## interstitial H in amorphous Ga-Zn oxide (Ga:Zn = 5:1), charge -1, with H bonded to Zn at 1.68 Å, Ga at 1.73 Å, and 2.53 Å from the nearest O
r²SCAN results
remark: a learned potential made the glass; this method's wavenumbers just missed their lab check
highest harmonic vibrational frequency of H: 1464 cm^-1
H Bader charge: -0.46 e

## one H sitting in an O vacancy of amorphous In-W oxide having In:W = 14:1, In–H–In bridge in charge state -1, bonds of 1.76 and 2.29 Å, min. H···O separation 2.64 Å
r²SCAN results
remark: a learned potential made the glass; this method's wavenumbers just missed their lab check
highest harmonic vibrational frequency of H: 1673 cm^-1
H Bader charge: -0.43 e

## hydrogen interstitial (H_i) in amorphous In-Zn oxide with In:Zn = 1:2, Zn–H–Zn bridge in charge state -1, bonds of 1.63 and 1.71 Å, min. H···O separation 2.50 Å
r²SCAN results
remark: a learned potential made the glass; this method's wavenumbers just missed their lab check
highest harmonic vibrational frequency of H: 1501 cm^-1
H Bader charge: -0.41 e

## interstitial H in amorphous In-Ga oxide (In:Ga = 1:5), charge -1, with H bonded to Ga at 1.52 Å, and 2.44 Å from the nearest O
r²SCAN results
remark: a learned potential made the glass; this method's wavenumbers just missed their lab check
highest harmonic vibrational frequency of H: 2084 cm^-1
H Bader charge: -0.36 e

## one H sitting in an O vacancy of amorphous Sn-Zn oxide having Sn:Zn = 1:2, q = -1, d(H–Sn) = 1.70 Å, d_min(H···O) = 2.29 Å
r²SCAN results
remark: a learned potential made the glass; this method's wavenumbers just missed their lab check
highest harmonic vibrational frequency of H: 1949 cm^-1
H Bader charge: -0.25 e

## interstitial H in amorphous In-Ga-Sn-Zn oxide (In:Ga:Sn:Zn = 2:1:1:2), q = -1, d(H–In) = 1.75 Å, d_min(H···O) = 2.54 Å
r²SCAN results
remark: a learned potential made the glass; this method's wavenumbers just missed their lab check
highest harmonic vibrational frequency of H: 1675 cm^-1
H Bader charge: -0.39 e

## hydrogen interstitial in a-InGaZnO4, Zn–H–Zn bridge in charge state -1, bonds of 1.66 and 1.69 Å, min. H···O separation 2.62 Å
r²SCAN results
remark: a learned potential made the glass; this method's wavenumbers just missed their lab check
highest harmonic vibrational frequency of H: 1611 cm^-1
H Bader charge: -0.44 e

## one H sitting in an O vacancy of amorphous In-Zn oxide having In:Zn = 2:1, In–H–In bridge in charge state +1, bonds of 1.88 and 2.11 Å, min. H···O separation 2.73 Å
r²SCAN results
remark: a learned potential made the glass; this method's wavenumbers just missed their lab check
highest harmonic vibrational frequency of H: 1342 cm^-1
H Bader charge: -0.47 e

## an O vacancy holding one H in amorphous In-Zn oxide (In:Zn = 1:5), charge -1, with H bonded to Zn at 1.74 Å, In at 2.27 Å, and 2.75 Å from the nearest O
r²SCAN results
remark: a learned potential made the glass; this method's wavenumbers just missed their lab check
highest harmonic vibrational frequency of H: 1044 cm^-1
H Bader charge: -0.50 e

## hydrogen interstitial (H_i) in amorphous In-Zn oxide with In:Zn = 5:1, charge -1, H coordinated by Zn at 1.76 Å and In at 2.01 Å, nearest-neighbour O of H at 2.63 Å
r²SCAN results
remark: a learned potential made the glass; this method's wavenumbers just missed their lab check
highest harmonic vibrational frequency of H: 1172 cm^-1
H Bader charge: -0.44 e

## an O vacancy holding one H in amorphous In-Ga oxide (In:Ga = 1:1), charge -1, with H bonded to In at 1.83 Å, In at 2.01 Å, and 2.33 Å from the nearest O
r²SCAN results
remark: a learned potential made the glass; this method's wavenumbers just missed their lab check
highest harmonic vibrational frequency of H: 1464 cm^-1
H Bader charge: -0.46 e

## interstitial H in amorphous In-Ga-Zn oxide (In:Ga:Zn = 1:3:2), charge -1, with H bonded to Ga at 1.82 Å, In at 2.10 Å, and 2.35 Å from the nearest O
r²SCAN results
remark: a learned potential made the glass; this method's wavenumbers just missed their lab check
highest harmonic vibrational frequency of H: 1191 cm^-1
H Bader charge: -0.52 e